Formula; Case; Method; Remark; Result
the aqueous oxidation of the Ge-Si bond of GeH2F-SiH3 (a cluster model of SiGe) by H2O2; 3 further explicit waters, etchant at 1 mol/L, multistep oxidation; DLPNO-CCSD(T)/CBS//B3LYP-D4 plus ωB97M-V/SMD solvation; this method missed its lab check; "Gibbs energy of the reactant complex relative to the separated reactants (25 °C) 28.9 kJ/mol; Gibbs energy of the intermediate relative to the separated reactants (with the bond whole, 25 °C) 85.2 kJ/mol; Gibbs energy of the second transition state relative to the separated reactants (Ge-O forms, Ge-Si breaks and O-O breaks, 25 °C) 116.2 kJ/mol; Gibbs energy of the product complex relative to the separated reactants (25 °C) -425.6 kJ/mol"
aqueous Ge(OH)3-Cl + HCl reaction (Ge-Cl cleavage); reactants plus 3 explicit H2O, preformed etchant complex conc. 1 M, associative mechanism; ωB97M-V/C-PCM//B3LYP-D4; this method missed its lab check; "Gibbs energy of the reactant complex relative to the separated reactants (25 °C) 20.4 kJ/mol; Gibbs energy of the intermediate relative to the separated reactants (adduct, 25 °C) 19.4 kJ/mol; Gibbs energy of the product complex relative to the separated reactants (25 °C) 18.6 kJ/mol"